Calculated properties

Q: What does optB88-vdW give for orthorhombic NaO3Os (space group Pnma, No. 62)?
A: The c33 is 253 GPa, the c44 is 65.9 GPa and the c66 is 72.4 GPa.

Q: What does LAK give for orthorhombic ClCrO (space group Pmmn, No. 59)?
A: The magnetic moment is 1.00 μB per atom.